First-principles data

A H_i center in amorphous Y40O60 (⟨…⟩ over sites) was studied in HSE (remark: this method missed its lab check; a learned potential made the glass), where its vertical level above valence band (charge 0 to +1) equals 3.26 eV, its vertical level below conduction band (charge 0 to +1) equals 1.88 eV, its vertical level above valence band (charge -1 to 0) equals 0.09 eV and its vertical level below conduction band (charge -1 to 0) equals 5.05 eV.
Within a learned potential, amorphous As33Ge5Se51.5S10.5 is found to have a density of 3.994 g/cm³, a number density of 33.228 atoms/nm³ and a mean coordination of 2.437.
amorphous Sb28Se52S20 was studied in r2SCAN+rVV10 (remark: a learned potential made the glass; this method failed its lab check; its conductivities tend to be low), where its Allen-Feldman thermal conductivity at 300 K equals 0.167 W/(m K) and its thermal diffusivity at 300 K equals 0.123 mm²/s.
amorphous 65.3La2O3-34.7ZrO2 (mol%) was studied in r2SCAN+rVV10 (remark: a learned potential made the glass), where its mean Born charge (La) equals 4.09 e, its mean Born charge (O) equals -2.64 e and its mean Born charge (Zr) equals 4.79 e.
Within r²SCAN, amorphous Zr56Zn35Al9 oxide (remark: a learned potential made the glass) is found to have a static dielectric constant of 21.730.
Within r2SCAN with HSE06's shift, amorphous 45.5ZnO-40.9SiO2-13.6B2O3 (mol%) (remark: a learned potential made the glass) is found to have a refractive index at 633 nm of 1.609.
Within HSE, a Pt_i center in amorphous Hf33.33O66.67 (remark: this method missed its lab check; a learned potential made the glass) is found to have a standard deviation over sites of the vertical level above valence band (charge +4 to +3) of 0.81 eV, a standard deviation over sites of the vertical level above valence band (charge +3 to +2) of 0.39 eV, a standard deviation over sites of the vertical level above valence band (charge +2 to +1) of 0.39 eV, a standard deviation over sites of the vertical level above valence band (charge +1 to +2) of 0.18 eV, a standard deviation over sites of the vertical level above valence band (charge +1 to 0) of 0.28 eV and a standard deviation over sites of the vertical level above valence band (charge 0 to +1) of 0.32 eV.
amorphous Si30Ge28Se37Te5 was studied in r2SCAN with HSE06's shift (remark: a learned potential made the glass), where its refractive index at 1550 nm equals 3.202.
amorphous 66ZnO-26SiO2-8WO3 (mol%) was studied in r2SCAN+rVV10 (remark: a learned potential made the glass), where its Cahill-Pohl minimum thermal conductivity at 300 K equals 0.88 W/(m K), its Cahill-Pohl minimum thermal conductivity at high temperature equals 0.97 W/(m K), its longitudinal speed of sound equals 4.70 km/s and its transverse speed of sound equals 2.44 km/s.
amorphous 32.5In2O3-34.4ZnO-33.1SnO2 (mol%) was studied in r2SCAN with HSE06's shift (remark: a learned potential made the glass), where its refractive index at 633 nm equals 2.124.
Within r2SCAN+rVV10, amorphous Ge46Se54 (remark: a learned potential made the glass; this method failed its lab check; its conductivities tend to be low) is found to have a Allen-Feldman thermal conductivity at 300 K of 0.195 W/(m K) and a thermal diffusivity at 300 K of 0.134 mm²/s.
amorphous 51SnO2-49ZnO (mol%) was studied in r2SCAN+rVV10 (remark: a learned potential made the glass), where its density equals 6.229 g/cm³, its Young's modulus equals 118.491 GPa, its mean coordination of the cations equals 5.149, its mean bond length equals 2.038 Å and its formation energy equals -1.693 eV/atom.